Computed values

At the harmonic transition-state theory on optB88-vdW//rev-vdW-DF2 level, CH3CHCHC(CH3)O(ads) → CH3CCHC(CH3)O(ads) + H(ads) on Al-terminated RuAl(100) (remark: the same calculation in rev-vdW-DF2 missed its lab check on barriers) shows a log10 of the forward rate constant in s⁻¹ (200 °C) of 0.8, a log10 of the forward rate constant in s⁻¹ (300 °C) of 3.0, a log10 of the forward rate constant in s⁻¹ (400 °C) of 4.6, a log10 of the backward rate constant in s⁻¹ (300 °C, per site at unit coverages) of 9.2 and a log10 of the reaction probability per collision from the gas (300 °C) of 0.0.
At the transition-state theory on ωB97M(2)//ωB97M-V level, the gas-phase reaction Ir(thd)(cod) + H2 → IrH(cod) + Hthd (cod: 1,5-cyclooctadiene, thd: 2,2,6,6-tetramethyl-3,5-heptanedionato) (remark: not checked against measurements; the saddle lies below the separated products; oxidative addition wasn't searched) shows a log10 of the rate per molecule in s⁻¹ under 100 Pa of the co-reactant (200 °C) of -11.5, a log10 of the rate per molecule in s⁻¹ under 100 Pa of the co-reactant (300 °C) of -7.5 and a log10 of the rate per molecule in s⁻¹ under 100 Pa of the co-reactant (400 °C) of -5.0.
At the HSE06 ΔSCF on r2SCAN+rVV10 geometries level, an N atom (in C16H36MgN4; bonded to H and 2 C; donating an H bond to O; one of 2 alike) of reacted bis(N,N'-diisopropylacetamidinato)magnesium (turned into C16H36MgN4 (with H2 from the slab, on O)) on α-cristobalite SiO2(101) with 4.9 single silanols per nm² (coverage 0.61 per nm²) (remark: its lab check passed, but had no case like this; other products may be lower) shows a core-level N 1s binding energy (from the vacuum level of the adsorbate-free surface, calibrated to one measured line) of 404.98 eV.
According to r2SCAN+rVV10, the reaction HfCp(NMe2)3 → Hf(C5H5)(NMe2)2* + NMe2* (dissociative adsorption) on bare monoclinic HfO2(-111) (1.31 nm² cell) (remark: the saddle covers only a later part of the step; the saddle may be that of another motion) has a Hf-O distance at the transition state (a bond that the reaction forms) of 2.01 Å, a N-Hf distance at the transition state (a bond that the reaction forms) of 2.16 Å, a Hf-N distance at the transition state (a bond that the reaction breaks) of 3.28 Å and a lower bound on the transition state's imaginary frequency of 34 cm-1.
At the harmonic transition-state theory on rev-vdW-DF2 level, CH3CHCH2* → CH3CHCH* + H* on Al/Rh-terminated RhAl(110) (remark: this method missed its lab check on barriers) shows a log10 of the forward rate constant in s⁻¹ (200 °C) of 7.7, a log10 of the forward rate constant in s⁻¹ (300 °C) of 8.6, a log10 of the forward rate constant in s⁻¹ (400 °C) of 9.3, a log10 of the backward rate constant in s⁻¹ (300 °C, per site at unit coverages) of 9.0 and a log10 of the reaction probability per collision from the gas (300 °C) of -0.3.
At the transition-state theory on ωB97M-V//PBE0-D3(BJ) level, the gas-phase reaction Ti(NMe2)3(NiPr2) → TiH(NMe2)3 + iPrN=CMe2 (remark: not checked against measurements) shows a log10 of the high-pressure rate constant in s⁻¹ (200 °C) of -6.6, a log10 of the high-pressure rate constant in s⁻¹ (300 °C) of -3.1 and a log10 of the high-pressure rate constant in s⁻¹ (400 °C) of -0.7.
According to ωB97M-V//ωB97X-D3(BJ), gaseous Al(vinyl)Cl (name: chloro(vinyl)aluminium) has a Al 3s share of the extra electron's orbital in the relaxed anion of 42 %, a Al 3p share of the extra electron's orbital in the relaxed anion of 30 %, a C 2p share of the extra electron's orbital in the relaxed anion of 9 %, a Cl 3p share of the extra electron's orbital in the relaxed anion of 7 %, a share of the extra electron's orbital in the relaxed anion that lies outside the free atoms' occupied shells of 6 % and a root-mean-square radius of the extra electron's orbital in the relaxed anion of 2.0 Å.
At the DFT (r2SCAN) level, an O atom (neighbours Ga at 1.88 Å (which has 4 O), In at 2.09 Å (5 O), In at 2.18 Å (5 O), In at 2.58 Å (6 O); 2.48 Å from the defect) at an O vacancy (charge +2; the missing O was bonded to 3 In; nearest metals In at 2.3 Å, In at 2.3 Å, In at 2.5 Å, In at 3.1 Å and In at 3.2 Å) in amorphous In-Ga-Zn oxide (In:Ga:Zn = 10:1:1) (remark: such values missed their lab check; a learned potential made the glass) shows a quadrupole coupling C_Q of ¹⁷O of 3.30 MHz and a field-gradient asymmetry η of 0.53.
According to transition-state theory on r2SCAN+rVV10, the reaction O-H* + MoO2Cl2 → O-MoO2Cl* + HCl at a full inhibitor layer of phenol (bound by phenol + OH* → C6H5O* + H2O; 3.6 per nm²), less one molecule per cell, on a-Al2O3 with a surface OH coverage of 7.2 per nm² (1.11 nm² periodic slab, gas held at 10 Pa) (remark: not checked against measurements; one patch of a glass that a learned potential made; the slab has a lower form; with estimated vibrations) has a log10 of the net rate per site in s⁻¹, ignoring competing reactions (250 °C) of -0.2, a log10 of the net rate per site in s⁻¹, ignoring competing reactions (400 °C) of -0.4 and a log10 of the net rate per site in s⁻¹, ignoring competing reactions (550 °C) of -0.4.
At the r2SCAN ΔSCF on r2SCAN+rVV10 geometries level, a C atom (in C5HF6O2; bonded to 3 F and C; one of 2 alike) of reacted hexafluoroacetylacetone (enol) (split into C5HF6O2 (on Ga) and H (on O)) on amorphous InGaZnO4 surface at a coverage of 6.9 OH per nm² (adsorbed at a surface density of 0.86 × 10¹⁴ per cm²) (remark: not checked against measurements; one small patch, and a learned potential made the glass; the surface is metastable, as it has a lower form; other products may be lower) shows an initial-state part of the C 1s shift (relative to C bonded to 3 F and C in gaseous Hhfac, 1.32, 1.34, 1.35 and 1.54 Å from its heavy neighbours) of -0.27 eV.
At the scalar-relativistic LDA level, a free pair of neutral beryllium atoms (zero of energy at infinitely separated atoms, lowest electronic state obtained) (remark: not checked against measurements) shows an interaction energy (0.6 Å apart) of 41.36 eV, an interaction energy (0.7 Å apart) of 28.02 eV, an interaction energy (0.8 Å apart) of 20.24 eV, an interaction energy (0.9 Å apart) of 15.09 eV, an interaction energy (1 Å apart) of 11.22 eV and an interaction energy (1.1 Å apart) of 8.174 eV.
According to ωB97M-V/C-PCM//B3LYP-D4, the aqueous oxidation of the Si-P bond of SiH2(OH)-PH2 (a cluster model of phosphorus-doped silicon) by HO2⁻ (1 M etchant, +3 explicit H2O, multi-step oxidation) (remark: this method missed its lab check) has a Gibbs energy of the reactant complex relative to the separated reactants (25 °C) of -19.0 kJ/mol, a Gibbs energy of the first transition state relative to the separated reactants (Si-O forms, 25 °C) of 15.2 kJ/mol, a Gibbs energy of the intermediate relative to the separated reactants (adduct, 25 °C) of -15.0 kJ/mol, a Gibbs energy of the second transition state relative to the separated reactants (P-O forms, Si-P breaks, O-O breaks and H transfer, 25 °C) of 25.7 kJ/mol and a Gibbs energy of the product complex relative to the separated reactants (25 °C) of -426.8 kJ/mol.
According to scalar-relativistic MP2, a free pair of neutral lutetium and thallium atoms (zero of energy at infinitely separated atoms, lowest electronic state obtained) (remark: not checked against measurements) has an interaction energy (0.9 Å apart) of 514.9 eV, an interaction energy (1 Å apart) of 317.3 eV and an interaction energy (1.1 Å apart) of 201.7 eV.
At the LAK on r2SCAN geometries level, an O atom (bonded to 2 In and 2 Zn; 3.75 Å from the defect) at an O vacancy (charge +2; the missing O was bonded to 2 In and 1 Zn; nearest metals Zn at 2.0 Å, In at 2.4 Å, In at 2.5 Å, In at 3.4 Å and In at 3.5 Å) in amorphous oxide with a metal composition of In:Ga:Zn = 5:1:3 (remark: such values missed their lab check; a learned potential made the glass) shows a quadrupole coupling C_Q of ¹⁷O of -2.06 MHz.
According to transition-state theory with Eckart tunneling on ωB97M-V//ωB97X-D3(BJ), the gas-phase reaction Mo(N(CH3)2)4 + SiH3OH → Mo(N(CH3)2)3(OSiH3) + HN(CH3)2 (second reactant: a molecular model of a lone silanol, in its smallest model; surface modeled: silica) (remark: not checked against measurements; overstated, as the saddle lies below the reactants) has a log10 of the rate constant in cm³ molecule⁻¹ s⁻¹ (100 °C, high-pressure limit) of -13.1, a log10 of the rate constant in cm³ molecule⁻¹ s⁻¹ (200 °C, high-pressure limit) of -13.5, a log10 of the rate constant in cm³ molecule⁻¹ s⁻¹ (300 °C, high-pressure limit) of -13.7 and a log10 of the rate constant in cm³ molecule⁻¹ s⁻¹ (400 °C, high-pressure limit) of -13.8.
According to BEEF-vdW on rev-vdW-DF2 geometries, an ordered monolayer of the phosphonic acid C6H7O3P (R-PO(OH)2 → RPO3* + H2, R = phenyl) on clean Ru(0001) (grafting density 3.97 molecules/nm², 2 per simulation cell) (remark: this kind of calculation missed its lab check; such changes were mostly too negative) has a change in work function on coating of -1.08 eV.
According to r2SCAN ΔSCF on r2SCAN+rVV10 geometries, a C atom (bonded to 2 O and C, and to W of the surface) of intact adsorbed EtCOOH on clean W(110) (adsorbed at a surface density of 0.88 × 10¹⁴ per cm²) (remark: not checked against measurements) has a core-level C 1s binding-energy shift (relative to C bonded to 2 O and C in gaseous EtCOOH, after adding the adsorbate-free surface's work function) of -3.62 eV, an initial-state part of the C 1s shift (relative to C bonded to 2 O and C in gaseous EtCOOH, after adding the adsorbate-free surface's work function) of 0.19 eV and a final-state (screening) part of the C 1s shift (relative to C bonded to 2 O and C in gaseous EtCOOH, after adding the adsorbate-free surface's work function) of -3.81 eV.
At the HSE06 on r2SCAN geometries level, an In atom (neighbours O at 2.06, 2.08, 2.19 and 2.26 Å; H at 1.81 Å; nearest metal Zn at 2.85 Å; 1.81 Å from the defect) at an O vacancy holding two H (charge +1; as two H on metals; the missing O was bonded to 1 In and 3 Zn; nearest metals Zn at 1.8 Å, Zn at 2.1 Å, In at 2.1 Å, Zn at 2.6 Å and Zn at 3.5 Å) in amorphous oxide with a metal composition of In:Ga:Zn = 1:1:2 (remark: a learned potential made the glass; this form is never the stable one in HSE06) shows a net s spin on the atom (in its PAW sphere) of 0.010 electrons, a net p spin on the atom (in its PAW sphere) of 0.024 electrons and a net d spin on the atom (in its PAW sphere) of 0.012 electrons.
At the ωB97M-V//PBE0-D3(BJ) level, the gas-phase reaction SiH3(NSi2H6) + HF → SiH3F + disilazane (NSi2H6: disilylamido) (remark: not checked against measurements) shows a reaction enthalpy at 298 K of -65.7 kJ/mol, a Gibbs energy of reaction at 298 K and 1 bar of -71 kJ/mol, a Gibbs energy of reaction at 500 K and 1 bar of -75 kJ/mol and a Gibbs energy of reaction at 700 K and 1 bar of -77 kJ/mol.
At the r2SCAN+rVV10 level, Ba-doped m-ZrO2 (P21/c), 3.12 cat% Ba, with 1.56% compensating O vacancies (epitaxial constraint: polar phase (111), biaxial strain +2%, orientation of lowest energy for this phase, 1 SQS, Zr31BaO63) shows a mean Born effective charge of Ba of 2.91 e, a mean Born effective charge of Zr of 5.30 e and a mean Born effective charge of O of -2.65 e.
At the hybrid DFT (HSE06) level, substitutional Os on the Si site (Os_Si) in beta-Si3N4 [No. 176] (spin-polarized, total moment 2 μB at charge state -4 and 1 μB at charge state -5, not the lowest-energy structure but a metastable one at charge state -5) (remark: one charge is never the lowest (negative U); the spin is unsure; an unsure charge correction; such values missed their lab check) shows a relaxation energy (charge -4, from the geometry of charge -5) of 0.90 eV, a Huang Rhys factor (charge -4, from the geometry of charge -5) of 29, an effective phonon energy (charge -4, along the -4/-5 configuration coordinate) of 26 meV, a relaxation energy (charge -5, from the geometry of charge -4) of 1.14 eV, a Huang Rhys factor (charge -5, from the geometry of charge -4) of 34 and an effective phonon energy (charge -5, along the -4/-5 configuration coordinate) of 29 meV.
At the LAK + defect scattering theory level, an interstitial Cl atom (Cl_i) in AuAl2 [No. 225] (remark: not checked against measurements; a host atom left its site as it relaxed; spin-orbit coupling would change it) shows a residual resistivity in the dilute limit of 15.0 μΩ cm per at.%.
According to HSE06 on r2SCAN+rVV10 geometries, Ti-doped m-ZrO2 (P21/c), 9.38 cat% Ti (no applied stress, one SQS realization with cell contents Zr29Ti3O64) (remark: not checked against measurements) has a highest filled level relative to the polar Pca21 phase's (aligned at the anions) of 0.03 eV and a lowest empty level relative to the polar Pca21 phase's (aligned at the anions) of -0.05 eV.
At the DFT (r2SCAN) level, one impact of a neutral 14.3 eV Xe atom on clean Pt(111) (polar angle of incidence 45°, impact parameters of 1.84 Å and 1.91 Å with respect to two first-layer Pt atoms, surface temperature 0 K, evaluated when the force on the projectile peaks) (remark: not checked against measurements; one trajectory, not a mean) shows a potential energy (relative to the slab at rest and the projectile far away) of 4.85 eV.